HSE predicts that rhombohedral Mg3GeSe4 (space group R3m) has a calculated energy gap of 0.19 eV. HSE predicts that LiAlS2 (space group Pna21) has a calculated energy gap of 5.31 eV. HSE predicts that orthorhombic CsKPd2Se4 (cesium potassium palladium selenide) (space group C2221) has a calculated energy gap of 1.67 eV. HSE predicts that orthorhombic BrF5 (space group Cmc21) has a calculated energy gap of 5.27 eV.